With PBEsol, we obtain for ZnIn2SnP4 (Amm2) a relative energy vs. I-42m ordering of 23.73 meV atom⁻¹.
Calculations on tetragonal GeIr₆Sn (P4/nbm, tetragonal) with LDA (remark: doubtful: it includes the strain energy of another functional's geometry) yield a relative energy vs. I-42m ordering of -7.202 meV atom⁻¹.
With r2SCAN, we obtain for MgAg2GeTe4 (C2) a relative energy vs. I-42m ordering of -10.92 meV atom⁻¹.
With optPBE-vdW, we obtain for monoclinic CoNiRu₂Si₄Sr₄ (C2, monoclinic) (remark: doubtful: it includes the strain energy of another functional's geometry) a relative energy vs. I-42m ordering of 5.768 meV atom⁻¹.
Calculations on Cu2ZnGeTe4 (Ama2) with r2SCAN yield a relative energy vs. I-42m ordering of 1.700 meV atom⁻¹.
Calculations on NaHg2GaS4 (C2) with r2SCAN (remark: doubtful: it includes the strain energy of another functional's geometry) yield a relative energy vs. I-42m ordering of 23.17 meV atom⁻¹.
Calculations on monoclinic AgI₄Li₃ (Pc, monoclinic) with HSE06 yield a relative energy vs. I-42m ordering of 0.323 meV atom⁻¹.
With HSE06, we obtain for monoclinic Cd₃HgTe₄ (Pc, monoclinic) a relative energy vs. I-42m ordering of -0.393 meV atom⁻¹.
With vdW-DF2, we obtain for Rb2CsNbO4 (Aem2) (remark: doubtful: it includes the strain energy of another functional's geometry) a relative energy vs. I-42m ordering of 19.85 meV atom⁻¹.
With WC, we obtain for orthorhombic Ag₃BiSe₄ (Amm2, orthorhombic) (remark: doubtful: it includes the strain energy of another functional's geometry) a relative energy vs. I-42m ordering of -20.18 meV atom⁻¹.
Calculations on monoclinic BeMgSe₄Zn₂ (C2, monoclinic) with PBEsol yield a relative energy vs. I-42m ordering of 8.731 meV atom⁻¹.
With HSE06, we obtain for monoclinic As₂SbSn₄ (C2, monoclinic) (remark: doubtful: it includes the strain energy of another functional's geometry) a relative energy vs. I-42m ordering of 31.73 meV atom⁻¹.
With MACE-MPA-0+D3(BJ) (machine-learned potential), we obtain for monoclinic Bi₄HfPt₄Zr₂ (C2, monoclinic) a relative energy vs. I-42m ordering of 7.805 meV atom⁻¹.
Calculations on orthorhombic HfPt₄Sb₄Ti₂ (Ama2, orthorhombic) with OFR2 (remark: doubtful: it includes the strain energy of another functional's geometry) yield a relative energy vs. I-42m ordering of -2.949 meV atom⁻¹.
Calculations on orthorhombic AsIn₄PSb₂ (Aem2, orthorhombic) with r²SCANh (remark: doubtful: it includes the strain energy of another functional's geometry) yield a relative energy vs. I-42m ordering of -15.66 meV atom⁻¹.
Calculations on Ga4SnSb2Te (Cm) with r²SCAN+SOC (remark: doubtful: it includes the strain energy of another functional's geometry) yield a relative energy vs. I-42m ordering of 29.30 meV atom⁻¹.
With SCAN+rVV10, we obtain for monoclinic Hg₂SeTe (C2, monoclinic) (remark: doubtful: it includes the strain energy of another functional's geometry) a relative energy vs. I-42m ordering of 0.931 meV atom⁻¹.
Calculations on monoclinic Al₄AsSb₃ (Pc, monoclinic) with AM05 (remark: doubtful: it includes the strain energy of another functional's geometry) yield a relative energy vs. I-42m ordering of 3.537 meV atom⁻¹.
Calculations on orthorhombic Ca₂CdSe₄Zn (Pmm2, orthorhombic) with SevenNet-0 (machine-learned potential) yield a relative energy vs. I-42m ordering of 5.323 meV atom⁻¹.
With N12, we obtain for orthorhombic Cu₂MgTe₄Ti (Pmm2, orthorhombic) (remark: doubtful: it includes the strain energy of another functional's geometry) a relative energy vs. I-42m ordering of 28.30 meV atom⁻¹.
With B3PW91, we obtain for Cu2ZnSnS4 (C2) (remark: doubtful: it includes the strain energy of another functional's geometry) a relative energy vs. I-42m ordering of -2.863 meV atom⁻¹.
With r2SCAN, we obtain for monoclinic Cd₂CuScTe₄ (C2, monoclinic) a relative energy vs. I-42m ordering of -2.047 meV atom⁻¹.
Calculations on tetragonal Hg₃S₄Sn (I-42m, tetragonal) with SevenNet-0 (machine-learned potential) yield a relative energy vs. I-42m ordering of 0.000 meV atom⁻¹.
With TPSSh, we obtain for Cu2CdSnS4 (C2) (remark: doubtful: it includes the strain energy of another functional's geometry) a relative energy vs. I-42m ordering of 5.221 meV atom⁻¹.
Calculations on Cu2MgCl4 (C2) with r2SCAN (remark: doubtful: it includes the strain energy of another functional's geometry) yield a relative energy vs. I-42m ordering of -0.013 meV atom⁻¹.
Calculations on orthorhombic AgAlMg₂S₄ (Aem2, orthorhombic) with PBEsol yield a relative energy vs. I-42m ordering of 24.49 meV atom⁻¹.
Calculations on monoclinic Ag₂CdSiTe₄ (C2, monoclinic) with PET-OMat-S (machine-learned potential) yield a relative energy vs. I-42m ordering of -4.665 meV atom⁻¹.
With r²SCAN-L, we obtain for orthorhombic CuGaSe₄Zn₂ (Amm2, orthorhombic) (remark: doubtful: it includes the strain energy of another functional's geometry) a relative energy vs. I-42m ordering of 41.82 meV atom⁻¹.
With SG4, we obtain for orthorhombic CdCu₂HfSe₄ (Ama2, orthorhombic) (remark: doubtful: it includes the strain energy of another functional's geometry) a relative energy vs. I-42m ordering of 60.79 meV atom⁻¹.
With HSE06, we obtain for AgNaIn2Te4 (Amm2) (remark: doubtful: it includes the strain energy of another functional's geometry) a relative energy vs. I-42m ordering of 7.744 meV atom⁻¹.
With WC, we obtain for orthorhombic Ag₂S₄SnZn (Aem2, orthorhombic) a relative energy vs. I-42m ordering of -2.938 meV atom⁻¹.
With rev-vdW-DF2, we obtain for orthorhombic HgLi₂Se₄Si (Ama2, orthorhombic) (remark: doubtful: it includes the strain energy of another functional's geometry) a relative energy vs. I-42m ordering of 6.786 meV atom⁻¹.